DD-r2SCANH+SOC run on HgZn3S2Se2 (Pmm2) finished: calculated electronic band gap = 1.88 eV
HSE06 run on FeCoGa (I4mm), neutral gallium-on-cobalt antisite (Ga_Co), 27-atom cell, from the pure elements (remark: doubtful: it includes the strain energy of another functional's geometry) finished: E_form = 1.77 eV